Computed values

Formula & Space group & Theory & Remark & Polycrystalline transverse sound velocity [km/s] & Θ$_{D}$ (elastic) [K] \\
\hline
monoclinic RbCsAs$_{2}$F$_{8}$ & C2, no. 5 & PBEsol & - & 1.087 & 134.2 \\
SiSe2O6 & P21/c & PBEsol & - & 2.913 & 408.3 \\
cubic GaAl$_{3}$Ru$_{4}$ & Im$\bar{3}$m, no. 229 & PET-OMAD-S (machine-learned potential) & - & 3.335 & 469.1 \\
monoclinic Be$_{2}$SrBa$_{3}$As$_{4}$ & Cm, no. 8 & PET-MAD-S 1.6 (machine-learned potential) & - & 2.295 & 245.0 \\
BaPdO3 & C2/m & PBEsol & - & 2.155 & 294.5 \\
monoclinic Zn$_{2}$Li$_{2}$Na$_{2}$SeS$_{3}$ & Cm, no. 8 & HSE06 & - & 2.695 & 333.8 \\
orthorhombic Zn$_{2}$CdMg$_{2}$Se$_{5}$ & Imm2, no. 44 & PBEsol & - & 2.032 & 232.6 \\
orthorhombic CuAsS$_{2}$ & Pnma, no. 62 & PBEsol & - & 2.612 & 327.6 \\
monoclinic ZnGePAs & Cc, no. 9 & PBEsol & - & 3.069 & 367.8 \\
monoclinic Sn$_{2}$Si$_{3}$Ge$_{3}$ & Cm, no. 8 & LDA & - & 3.135 & 361.4 \\
Cd2Si2PSb2As & C2 & SG4 & - & 2.266 & 255.9 \\
orthorhombic Ga$_{2}$SrO$_{4}$ & Pnma, no. 62 & PBEsol & - & 3.663 & 547.3 \\
Cs2PdSe2 & Immm & PBEsol & - & 1.398 & 148.2 \\
orthorhombic Al$_{2}$Ga$_{2}$As$_{3}$P & Cmm2, no. 35 & PBEsol & - & 3.193 & 376.2 \\
Cu2Ga2SSe3 & C2 & r2SCAN & - & 2.527 & 304.8 \\
monoclinic CdZn$_{2}$MgTe$_{4}$ & Pm, no. 6 & PBEsol & - & 1.810 & 192.9 \\
tetragonal Co$_{3}$MnRh$_{2}$Ti$_{6}$ & I4mm, no. 107 & MACE-MPA-0 (machine-learned potential) & - & 2.593 & 363.4 \\
orthorhombic BiZnCaSrAs & Cmc2$_{1}$, no. 36 & PET-OMat-S (machine-learned potential) & - & 2.130 & 229.6 \\
Fe3RuGa12 & Amm2 & PBEsol & - & 3.151 & 414.3 \\
tetragonal Nb$_{3}$TiZr$_{4}$Ge$_{4}$ & I$\bar{4}$2m, no. 121 & PBEsol & - & 2.864 & 364.1 \\
monoclinic ZnBa$_{2}$NAs & P2$_{1}$/m, no. 11 & PBEsol & - & 2.070 & 234.2 \\
Ca2Mg2PAsI2 & P2/m & r2SCAN & - & 2.591 & 280.8 \\
tetragonal AuTiZr$_{2}$N & P4/mmm, no. 123 & PBEsol & - & 3.079 & 406.0 \\
orthorhombic InAl$_{3}$Mn$_{2}$ & Fmmm, no. 69 & HSE06 & doubtful & 3.051 & 373.8 \\